ordered Ge0.5Si0.5O2(100) surface (Pmn21, No. 31), 4.2 Å film by DFT-PBEsol => E_vac − E_CBM 6.92 eV
Ge3 Pb1 Si2(010) surface (Imm2, No. 44), 6.1 Å film by DFT-PBEsol => workfunction 4.80 eV
L12 TaCo3(111) surface (Pm-3m, No. 221), 8.3 Å film by DFT-r2SCAN => surface energy per unit area 3.10 J/m2
Bi2 Mg2 Sr1 (P-3m1, No. 164), neutral magnesium-on-strontium antisite (MgSr), 30-atom cell, from the pure elements by MACE-MPA-0+D3(BJ) (machine-learned potential) => ΔE_f 2.22 eV
ZrCl3 (P63/mcm), neutral Cl vacancy, 24-atom cell, Cl-rich by PET-OMat-S (machine-learned potential) (remark: doubtful: it includes the strain energy of another functional's geometry) => ΔE_f 3.82 eV
As1 Ca1 P2 (C2/m, No. 12) by DFT-r2SCAN => average distance from As to its 2 nearest neighbors 2.316 Å, average distance from P to its 2 nearest neighbors 2.265 Å
ordered LaMg1.5Cd2.5 (Amm2, No. 38) by DFT-PBEsol => ρ 6.044 g/cc, mean nearest-neighbour distance 2.894 Å, lattice constant a 6.408 Å, b-axis lattice constant 6.957 Å, length of lattice vector c 11.25 Å, average distance from Cd to its 5 nearest neighbors 2.825 Å
Al3 As1 P1 Sb1 (Cm, No. 8) by SCAN => theoretical E_g 0.99 eV
Li3Al2GaO6 (P31m), (10-10) surface, 13.9 Å film by DFT-PBE => theoretical minimum direct band gap 1.792 eV
ordered In0.5Ga0.5Te0.25S0.75 (R3m, No. 160) by MACE-MPA-0+D3(BJ) (machine-learned potential) => formation enthalpy -0.52 eV per atom
PdPt3Ge4 (Pm) by DFT-PBEsol => average distance from Pt to its 10 nearest neighbors 2.733 Å, average distance from Pd to its 10 nearest neighbors 2.730 Å
Lu1 Na1 O2 (I41/amd, No. 141) by SevenNet-0 (machine-learned potential) => cell volume per atom 13.0 Å³/atom
Co2Cu (P-3m1) by MACE-MPA-0 (machine-learned potential) => cell volume per atom 11.3 Å³/atom
Mo1 Ta1 (Cmmm, No. 65), niobium substituting for tantalum (NbTa), 1 in 16 by DFT-PBEsol => substitution energy E_sub 0.03 eV
Bi1 Sb3 Se6, cadmium substituting for antimony (CdSb) (site 1 of 3) in a sheet, 1 in 6 by DFT (LDA) (remark: doubtful: it includes the strain energy of another functional's geometry) => substitution energy E_sub 0.02 eV
rock-salt NaF (Fm-3m, No. 225), mercury substituting for sodium (HgNa), 1 in 16 by DFT-PBEsol => theoretical widest DOS gap near the Fermi level E_F 3.200 eV, theoretical E_gap (HOMO-LUMO) 0.121 eV [observed: undoped NaF (Fm-3m): band gap = 11.5 eV (approximate)]
Mg2TiSiO6 (R3) by rigid-ion Morse (force field) => v_t (polycrystal) 5.083 km s⁻¹, Debye temperature Θ_D from the average sound velocity 795.7 K
CdZn2O3 (Cm), neutral Zn-on-Cd antisite (site 2 of 2), 36-atom cell, from the pure elements by DFT-PBEsol => ΔE_f -0.95 eV
3R-MoSe2, two-dimensional crystal, 1 layer by MS2 => ionisation energy 5.46 eV
3R-MoS2, two-dimensional crystal, 1 layer by rSCAN => average electron effective mass 0.47 m_e
vacancy-ordered double perovskite Cs2PtBr6, neutral bromine vacancy (VBr), 36-atom cell, from the pure elements by DFT-r2SCAN => ΔE_f 1.50 eV
TiRuO4 (Cmmm), (010) surface, 6.6 Å film by DFT-r2SCAN => net spin moment 0.33 μB per atom
InGaAl2P4 (R3m), neutral Ga-on-P antisite (next to 3 Al and 1 Ga), 32-atom cell, from the pure elements by DFT-PBEsol (remark: doubtful) => ΔE_f 2.94 eV
Ir1 La1 Si3(100) surface (I4mm, No. 107), 4.3 Å film by DFT-r2SCAN (remark: doubtful: it includes the strain energy of another functional's geometry) => surface energy per unit area 1.40 J/m2
Cl1 Cs2 P1 Ti1 (P-6m2, No. 187) by DFT-PBEsol => formation enthalpy -0.78 eV per atom
BaSrPb2O6 (Imm2) by LAK => cell volume per atom 15.9 Å³/atom
Sb2 Se3, iodine substituting for selenium (ISe) (site 1 of 3) in a sheet, 16.7% I by WC => net spin magnetic moment per cell 0.979 μB, maximum local spin moment 0.559 μB
bcc Au(111) surface, 17.8 Å film by WC => theoretical E_g 0.00 eV [observed: bulk Au (Fm-3m): band gap = 0 eV (a metal, no gap)]
CsCl-type CoTi(110) surface, 8.4 Å film by DFT-r2SCAN (remark: doubtful) => DOS within ~0.2 eV of E_F 0.564 states/eV per atom, degree of spin polarisation around E_F 25.24 %, maximum local spin moment 1.295 μB
Bi2 Ge1 Te4 (R-3m, No. 166) by DFT (LDA) => theoretical E_g 0.47 eV [observed: band gap = 0.18 eV]
wurtzite CdSe(10-10) surface (P63mc, No. 186), 7.5 Å film by optB88-vdW (remark: doubtful: it includes the strain energy of another functional's geometry) => surface energy per unit area 0.38 J/m2
ordered AlTe0.5Se0.5 (R3m, No. 160), two-dimensional crystal, 1 layer by LDA+SOC (remark: doubtful) => E_vac − E_CBM 4.08 eV